According to DFT (r2SCAN), Si4 Ta1 Ti2 V1 [Pmmm, No. 47] (+0.75% uniaxial strain along [010]) has a lattice parameter a of 3.513 Å, a unit cell dimension b of 4.426 Å, a unit-cell parameter c of 7.428 Å, a D_calc of 6.327 g/cm3, a mean distance to the closest neighbouring atom of 2.537 Å and a shortest Ta–X distance (X in the first shell) of 2.599 Å.

According to PBE+U, Eu6 Ga16 Os7 [Fm-3m, No. 225] has a lattice parameter a of 12.91 Å.

According to DFT-PBE, B1 C9 V10 [P3m1, No. 156] has a lattice parameter a of 3.436 Å and a unit-cell parameter c of 20.38 Å.

According to DFT-PBE, Ge4 Se2 Sn1 Te3 [I4mm, No. 107] has a lattice parameter a of 4.232 Å, a unit-cell parameter c of 30.89 Å, a D_calc of 5.703 g/cm3 and a mean distance to the closest neighbouring atom of 2.753 Å.

At the DFT (r2SCAN) level, O6 Sn1 Sr2 Ti1 [P4/mmm, No. 123] (started as P4/mmm) shows a lattice parameter a of 3.999 Å, a unit-cell parameter c of 7.966 Å, a D_calc of 5.708 g/cm3, a mean distance to the closest neighbouring atom of 2.131 Å and a minimum distance from Sn to any other atom of 1.999 Å.

At the DFT-PBEsol level, Co2 Ir1 Rh1 [P2/m, No. 10] shows a lattice parameter a of 2.592 Å, a unit cell dimension b of 4.249 Å, a unit-cell parameter c of 4.626 Å, a D_calc of 13.47 g/cm3, a mean distance to the closest neighbouring atom of 2.453 Å and a β (conventional cell) of 91.84 degrees.

According to DFT-PBE, CoAuSi2 [Pmn21] (-3.6% uniaxial strain along [100]) has a lattice parameter a of 3.384 Å, a unit cell dimension b of 5.581 Å, a unit-cell parameter c of 6.013 Å, a D_calc of 9.125 g/cm3, a mean distance to the closest neighbouring atom of 2.352 Å and a shortest Si–X distance (X in the first shell) of 2.305 Å.

According to DFT-PBEsol, Ge1 Si2 Sn1 [P3m1, No. 156] (-0.8% uniaxial strain along [11-20]) has a lattice parameter a of 4.060 Å, a unit-cell parameter c of 6.730 Å, a D_calc of 4.301 g/cm3, a mean distance to the closest neighbouring atom of 2.425 Å, a shortest Ge–X distance (X in the first shell) of 2.454 Å and a maximum distance from Ge to its first-shell neighbors of 2.644 Å.

According to DFT (r2SCAN), Ge2 Si2 Ti3 Zr1 [Pm, No. 6] (+1.6% biaxial strain in the (010) plane) has a lattice parameter a of 5.226 Å, a unit cell dimension b of 3.639 Å, a unit-cell parameter c of 7.392 Å, a D_calc of 5.501 g/cm3, a mean distance to the closest neighbouring atom of 2.562 Å and a shortest Zr–X distance (X in the first shell) of 2.683 Å.

According to DFT-PBEsol, Ge1 N2 O1 Si1 [P2₁, No. 4] has a lattice parameter a of 5.372 Å, a unit cell dimension b of 4.987 Å, a unit-cell parameter c of 5.390 Å, a D_calc of 3.725 g/cm3, a mean distance to the closest neighbouring atom of 1.699 Å and a β (conventional cell) of 116.7 degrees.

At the DFT (r2SCAN) level, WSiGe [P3212] (+0.75% uniaxial strain along [0001]) shows a lattice parameter a of 4.679 Å, a unit-cell parameter c of 6.750 Å, a D_calc of 11.08 g/cm3, a mean distance to the closest neighbouring atom of 2.619 Å, a shortest W–X distance (X in the first shell) of 2.621 Å and a maximum distance from W to its first-shell neighbors of 2.739 Å.

At the DFT-PBEsol level, Ba2 Bi1 Nb1 O6 [P4/mmm, No. 123] shows a lattice parameter a of 4.273 Å, a unit-cell parameter c of 8.533 Å, a D_calc of 7.168 g/cm3 and a mean distance to the closest neighbouring atom of 2.242 Å.